## Ag-Cu compound Ag5Cu [P4/mmm]
PBEsol results
C33: 136.5 GPa
C44: 49.59 GPa
ν (Hill average): 0.389
polycrystalline longitudinal sound velocity: 3.928 km/s
shear sound speed (polycrystalline): 1.676 km/s
elastic-constant Debye temperature TD: 225.0 K

## Y-Nb-Al compound YNb2Al4 [I4/mmm]
r²SCAN results
C33: 210.4 GPa
C44: 82.87 GPa
ν (Hill average): 0.219
polycrystalline longitudinal sound velocity: 6.846 km/s
shear sound speed (polycrystalline): 4.104 km/s
elastic-constant Debye temperature TD: 510.8 K

## Hf-Fe-In compound Hf2FeIn [P4/mmm]
HSE06 results
C33: 189.5 GPa
C44: 38.51 GPa
ν (Hill average): 0.286
polycrystalline longitudinal sound velocity: 4.189 km/s
shear sound speed (polycrystalline): 2.292 km/s
elastic-constant Debye temperature TD: 287.2 K

## magnesium tin antimonide (MgSn2Sb2) [R-3m], constrained to the MgSn2As2 lattice
PBEsol results
C33: 110.4 GPa
C44: 63.71 GPa
ν (Hill average): 0.338
polycrystalline longitudinal sound velocity: 4.444 km/s
shear sound speed (polycrystalline): 2.201 km/s
elastic-constant Debye temperature TD: 256.4 K

## bismuth aluminum chloride (BiAlCl6) [R-3]
r²SCAN results
C33: 64.42 GPa
C44: 30.17 GPa
ν (Hill average): 0.228
polycrystalline longitudinal sound velocity: 3.911 km/s
shear sound speed (polycrystalline): 2.320 km/s
elastic-constant Debye temperature TD: 263.4 K

## sodium niobium sulfide (NaNbS2) [P-6m2]
HSE06 results
C33: 159.9 GPa
C44: 31.27 GPa
ν (Hill average): 0.260
polycrystalline longitudinal sound velocity: 5.953 km/s
shear sound speed (polycrystalline): 3.391 km/s
elastic-constant Debye temperature TD: 430.2 K

## scandium zirconium nitride (Sc4ZrN5) [I4/m]
PBEsol results
C33: 473.9 GPa
C44: 170.9 GPa
ν (Hill average): 0.194
polycrystalline longitudinal sound velocity: 9.543 km/s
shear sound speed (polycrystalline): 5.883 km/s
elastic-constant Debye temperature TD: 862.5 K

## ordered CaZr0.5Ti0.5N2 [P4mm]
r²SCAN results
C33: 205.8 GPa
C44: 55.99 GPa
ν (Hill average): 0.396